Simulation summary

Within rev-vdW-DF2, LiCu3TiTe4 [P-43m, No. 215] (remark: without LO-TO splitting) is found to have a maximum zone-center phonon frequency (no LO-TO splitting) of 330 cm-1.

Within PBEsol, Y6WO12 [R-3, No. 148] (uniaxial strain ∥ [0001]: -2.4%) is found to have a theoretical energy gap of 3.05 eV.

Within HSE06, LuScCS [R3m, No. 160] is found to have an E_f of -1.50 eV per atom.

Cu2HgSnS2TeSe [Cm, No. 8] was studied in HISS (remark: doubtful), where its theoretical energy gap equals 0.96 eV.

Within r2SCAN, Ir2CuZn3 [Cmmm, No. 65] is found to have a density ρ of 13.45 g/cm3, an average nearest-neighbor distance of 2.553 Å, a lattice constant a of 4.125 Å, a lattice constant b of 12.45 Å, a cell parameter along the c axis of 3.097 Å and a Cu-site bond length averaged over the 14 nearest neighbours of 2.743 Å.

Ag2ICl [P4/mmm, No. 123] was studied in r2SCAN, where its theoretical energy gap equals 1.03 eV.

CaLa2SnO6 [R3, No. 146] was studied in LMBJ, where its theoretical Eg (direct) equals 4.641 eV.

LaNi4Ga [Cmmm, No. 65] was studied in HSE06, where its wavenumber of the lowest-lying optical phonon at the Brillouin zone centre (negative if imaginary) equals 92.25 cm-1.

Within MACE-MPA-0 (machine-learned potential), chalcopyrite CdSnP2 [I-42d, No. 122] (strained +1.5% in shear between [110] and [001]) is found to have an E_strained − E_unstrained of 0.506 meV per atom and a τ_shear of 0.412 GPa.

In3Ga2AsSb4 [R3m, No. 160] was studied in r2SCAN, where its wavenumber of the lowest-lying optical phonon at the Brillouin zone centre (negative if imaginary) equals 28.00 cm-1.

Within r2SCAN, YNbO4 [I41/amd, No. 141] (strained +3% in shear between [100] and [001]) is found to have a wavenumber of the lowest-lying optical phonon at the Brillouin zone centre (negative if imaginary) of 86.59 cm-1, an average electronic part of the relative permittivity of 3.771 and a zero-frequency electronic refractive index (directional average) of 1.942.

Within PBEsol, HfNbZn6 [P4/mmm, No. 123] is found to have a wavenumber of the lowest-lying optical phonon at the Brillouin zone centre (negative if imaginary) of 104.2 cm-1, an e-ph resistivity at room temperature (I ∥ ab) of 24.82 μΩ-cm, a ρc (phonon-limited, 300 K) of 30.20 μΩ-cm, an electron-phonon coupling parameter of 0.362 and an electron mean free path λ (300 K) of 6.464 nm.

Within EAM (force field), Au5Ni [P4/mmm, No. 123] is found to have a bulk elastic modulus of 160 GPa.

Within PBEsol, LiAlGe [F-43m, No. 216] is found to have a polycrystalline longitudinal sound velocity of 6.173 km s⁻¹, a polycrystalline transverse sound velocity of 3.885 km s⁻¹ and an elastic Debye temperature θD of 489.7 K.

Hf6CuAg5 [Cmm2, No. 35] was studied in PBEsol, where its density of states N(E) averaged over approximately EF ± 0.4 eV equals 0.507 states/eV per atom, its polycrystalline shear modulus in the Voigt-Reuss-Hill approximation equals 58.46 GPa, its modulus of elasticity (Hill average) equals 153.0 GPa, its largest normal-mode wavenumber at the simulation cell's Brillouin-zone center equals 173.4 cm-1, its mixing energy relative to HfCu and HfAg in the P4/nmm structure equals 12.33 meV per atom and its isotropic Poisson ratio (VRH) equals 0.308.

Within r2SCAN, GeSi3O8 [Cmmm, No. 65] is found to have a lattice constant a of 5.972 Å, a lattice constant b of 6.018 Å, a cell parameter along the c axis of 5.455 Å, a density ρ of 4.826 g/cm3 and an average nearest-neighbor distance of 1.777 Å.